Simulation summary

Within r2SCAN meta-GGA, Pb2BO3Br (P321) is found to have a formation enthalpy of -1.84 eV atom⁻¹.
Within r2SCAN meta-GGA, zinc-blende MgTe (-3% (111) biaxial strain) is found to have a strain energy per atom of 13.21 meV atom⁻¹ and an average in-plane stress (tensile positive) of -2.174 GPa.
Within LAK, In3N2As (Cm, monoclinic) is found to have a density of electronic states g(E) within roughly 0.4 eV on either side of the Fermi level of 0.058 states/eV per atom.
Tl2H2I3Br (Fmm2, orthorhombic) was studied in GGA-PBEsol, where its V/N equals 30.6 Å³/atom.